When Sr₄SiGeO₈ in F222, No. 22 is calculated with DFT-PBEsol, the E_mix (ref. Sr₂GeO₄ and Sr₂SiO₄, both Fddd) is 3.396 meV per atom.